1. ordered TiTa$_{0.5}$Nb$_{0.5}$Co$_6$ [P4/mmm, tetragonal], neutral vacant cobalt site (VCo) (next to 8 Co, 2 Ta and 2 Ti), periodic cell with 32 atoms: r²SCAN average DOS within approximately ±0.4 eV of the Fermi level 0.698 states/eV per atom, spin polarisation in the vicinity of the Fermi level -83.17 %, net spin magnetic moment per cell 17.11 μB, maximum atom-resolved spin moment 1.462 μB
2. RhNiCu$_2$Al$_4$ [Amm2, orthorhombic], neutral vacant aluminum site (VAl) (site 2 of 2), periodic cell with 32 atoms: OFR2 average DOS within approximately ±0.4 eV of the Fermi level 0.337 states/eV per atom
3. LaYZnAl [F-43m, cubic], neutral vacant lanthanum site (VLa), periodic cell with 32 atoms: TPSS average DOS within approximately ±0.4 eV of the Fermi level 0.809 states/eV per atom
4. Ta$_2$Si [Pnma, orthorhombic], neutral vacant tantalum site (VTa) (9-fold site), periodic cell with 24 atoms: r²SCAN average DOS within approximately ±0.4 eV of the Fermi level 0.366 states/eV per atom